Computed values

gallium mononitride, manganese–calcium complex (Mn(Ga)–Ca(Ga)), charge 0, spin 3/2, about Cs symmetry, nucleus: Ga with 4 N at 1.94 to 2.03 Å, 3.15 Å from the atom with the most spin by DFT-HSE06 (remark: the isotropic part lacks core polarization) → isotropic hyperfine parameter a(⁶⁹Ga) 16.3 MHz, Ga-69 dipolar hyperfine constant A_dip (A∥ = A_iso + 2A_dip) 0.92 MHz